{"compound": "AuCu3-type YPd3", "method": "r2SCAN", "remark": "without LO-TO splitting", "ω_max(Γ) [cm^-1]": 185}
{"compound": "BeCu4S5", "space_group": "R3m", "method": "PET-OMat-S (machine-learned potential)", "volume per atom [Å^3/atom]": 17.0}
{"compound": "Ag2CuIn4", "space_group": "#12", "system": "at 1 GPa", "method": "r2SCAN", "volume per atom [Å^3/atom]": 20.9}
{"compound": "VCr2Mn3", "space_group": "#123", "method": "r2SCAN", "cell parameter a [Å]": 2.813, "c [Å]": 8.434, "crystal density [g/cm³]": 7.954, "mean nearest-neighbour distance [Å]": 2.431, "min. Mn–1NN distance [Å]": 2.425, "longest center-to-vertex distance in the Mn coordination polyhedron [Å]": 2.455}
{"compound": "Mn13Sn3", "space_group": "#221", "method": "r2SCAN", "remark": "doubtful: the cell isn't fully relaxed", "magnetization M [μ_B/atom]": 2.89}
{"compound": "InGaSb2", "space_group": "#166", "method": "SevenNet-l3i5 (machine-learned potential)", "VRH shear modulus G [GPa]": 13.23, "VRH-averaged elastic modulus E [GPa]": 36.39, "C11 [GPa]": 64.18, "C12 [GPa]": 34.69, "C13 [GPa]": 44.24, "C33 [GPa]": 63.52}
{"compound": "UAl3", "space_group": "#221", "method": "r2SCAN", "remark": "not the ground state; doubtful", "average band velocity magnitude at E_F [10⁵ m/s]": 3.959}
{"compound": "SnMoSeTe3", "space_group": "#187", "method": "PET-OMAD-S (machine-learned potential)", "remark": "doubtful: it includes the strain energy of another functional's geometry", "E_f [eV per atom]": -0.12}
{"compound": "Ag3AsO3", "space_group": "R3c", "method": "PBEsol", "calculated energy band gap [eV]": 1.87}
{"compound": "W3VMn8", "space_group": "#156", "system": "+2.4% biaxial strain in the (0001) plane, other dimensions held", "method": "r2SCAN", "density of states N(E) averaged over approximately E_F ± 0.4 eV [states/eV per atom]": 1.355, "avg. in-plane stress (+ = tension) [GPa]": 15.09}
{"compound": "Ta2PtAl3", "space_group": "#166", "method": "HSEsol+SOC", "calculated energy band gap [eV]": 0.00}
{"compound": "Ni3ZnAl2", "space_group": "#123", "method": "r2SCAN", "volume per atom [Å^3/atom]": 11.7}